Simulation summary

Calculations on a (11-1) slab of ZrSrGe2O7 (No. 5) (terminated by O over O and Zr and, on the other side, terminated by O over Sr) with r²SCAN yield a mean surface energy of 1.33 J/m² and a mean tensile surface stress averaged over directions of 1.3 N/m.

With DD-RSH-CAM, we obtain for a missing S atom (VS) in InAgSeS (No. 24) (remark: further charges may be stable) a transition level above valence band (+2/0) of 0.67 eV and a transition level below conduction band (+2/0) of 0.97 eV.

Calculations on a missing O atom (VO) in tetragonal perovskite BTO (on the 1b lattice site at 0.5, 0.5, 0.04) with HSE (remark: further charges may be stable; By its imaginary polar vibration the perfect crystal would distort at 0 K, and these numbers are for the undistorted form) yield a zero phonon line (hole capture at charge +1) of 3.07 eV, a relaxation energy (hole capture at charge +1) of 0.83 eV, a mean phonon energy (hole capture at charge +1) of 80 meV, a lower bound on the Huang Rhys factor (hole capture at charge +1) of 10.4, a classical barrier to nonradiative capture (hole capture at charge +1) of 1.51 eV and an emission peak if radiative (hole capture at charge +1) of 2.24 eV.

With r²SCAN, we obtain for the (20-1) surface of Y2MoCrSi2C (Cm) (ending in half a plane of Y over C) a work function of 3.06 eV.